Relaxed structures from a DFT study of the reaction HF* → F* + H* on Si-terminated tetragonal MoSi2(112) precovered with 16.9 F per nm²

They can include metastable forms and reference structures, such as a clean host or a free molecule. Learned potentials proposed many of the starting structures, and made any amorphous part.

A slab (F21Mo24Si60), relaxed in rev-vdW-DF2 with the first 48 atoms held:
105
Lattice="12.8556 0 0 -3.222 9.6417 0 0 0 25" pbc="T T F"
Si 3.178 3.18 6
Si 9.606 3.18 6
Si -0.039 6.394 6
Si 6.389 6.394 6
Si 3.172 9.608 6
Si 9.6 9.608 6
Si 5.609 2.397 6.673
Si 12.036 2.397 6.673
Si 2.392 5.611 6.673
Si 8.82 5.611 6.673
Si -0.825 8.825 6.673
Si 5.603 8.825 6.673
Mo 1.581 1.583 7.321
Mo 8.009 1.583 7.321
Mo 4.793 4.797 7.321
Mo 11.22 4.797 7.321
Mo 1.576 8.011 7.321
Mo 8.004 8.011 7.321
Si 3.982 0.769 7.968
Si 10.41 0.769 7.968
Si 0.765 3.983 7.968
Si 7.193 3.983 7.968
Si 3.977 7.197 7.968
Si 10.404 7.197 7.968
Si 3.196 3.199 8.641
Si 9.624 3.199 8.641
Si -0.02 6.413 8.641
Si 6.407 6.413 8.641
Si 3.191 9.627 8.641
Si 9.619 9.627 8.641
Mo 5.597 2.385 9.289
Mo 12.024 2.385 9.289
Mo 2.38 5.599 9.289
Mo 8.808 5.599 9.289
Mo -0.836 8.813 9.289
Mo 5.591 8.813 9.289
Si 1.57 1.571 9.937
Si 7.997 1.571 9.937
Si 4.781 4.785 9.937
Si 11.209 4.785 9.937
Si 1.564 7.999 9.937
Si 7.992 7.999 9.937
Si 4 0.787 10.609
Si 10.428 0.787 10.609
Si 0.784 4.001 10.609
Si 7.212 4.001 10.609
Si 3.995 7.215 10.609
Si 10.423 7.215 10.609
Mo 3.189 3.164 11.228
Mo 9.599 3.179 11.207
Mo 6.379 6.398 11.227
Mo 9.6 9.605 11.224
Mo -0.041 6.4 11.307
Mo 3.166 9.613 11.253
Si 12.046 2.322 11.896
Si 5.581 2.363 12.043
Si 2.387 5.526 11.994
Si 8.741 5.62 11.979
Si -0.911 8.806 12.019
Si 5.568 8.799 12.001
Si 1.602 1.589 12.445
Si 4.807 4.798 12.439
Si 1.558 8.018 12.433
Si 8.034 1.625 12.494
Si 8.007 8.036 12.456
Si 11.124 4.725 12.603
Mo 10.451 0.812 13.126
Mo 0.774 3.957 13.184
Mo 7.244 4.065 13.234
Mo 3.999 7.246 13.202
Mo 10.394 7.206 13.227
Mo 4.018 0.807 13.256
Si 9.555 3.123 13.725
Si -0.255 6.152 13.853
Si 2.656 9.025 14.248
Si 5.889 5.886 14.273
Si 8.979 9.185 14.341
Si 2.57 2.552 14.425
Si 11.828 2.735 14.487
F 9.344 0.137 15.011
F 2.926 6.307 15.003
F 6.786 7.376 15.048
Si 5.314 8.332 15.008
F 0.809 0.369 15.116
Si 5.397 1.777 15.106
F 6.174 3.234 15.101
Si 1.975 4.954 15.074
F 9.606 6.089 15.122
Si -1.466 8.492 15.074
F -0.084 9.389 15.079
F 6.908 0.987 15.232
F 3.499 3.976 15.154
F 0.413 6.854 15.219
Si 8.466 4.906 15.413
F 5.32 5.547 15.754
F 2.268 8.665 15.781
F 2.206 2.117 15.94
F 8.54 8.805 15.858
F 11.823 2.569 16.085
F 9.271 3.766 16.246
F 4.91 8.262 16.538
F 4.895 1.73 16.609
F 1.602 4.905 16.612
F 7.71 5.571 16.649
F -1.59 8.067 16.593
